Compound, Symmetry, System, Theory, Remark, Net spin moment of the cell [μB]
Cr2TaNbC4, R-3m, "Hf substituting for Nb, 1 in 4", HSE06, "doubtful: the cells may differ in a second way, such as a distortion that only some of them made, so their differences needn't come from the stated change", 20.82